Calculated properties

compound & space group & case & method & remark & calculated band gap [eV] \\
\hline
K2MnHgCl6 & P-1 & (110)-oriented surface, 10.8 Å film & GAM & not the ground state; doubtful: the cells may differ in a second way, such as a distortion that only some of them made, so their differences needn't come from the stated change & 2.1 \\
Y2SnN & P63/mmc & - & HSE06 & - & 0.0 \\